First-principles data

formula  space group  system  functional  remark  Fermi-surface average of vF [10⁵ m/s]
AgCuIn  P3m1  -  DFT (LDA)  doubtful  10.05
ZnSiSb2  P4/mmm, #123  -  DFT (LDA)  doubtful  10.37
CsCl-type LiAg  -  -  DFT-PBEsol  doubtful  9.902
InSn3  Fm-3m, #225  +1.6% uniaxial strain along [111]  DFT (r2SCAN)  doubtful  10.84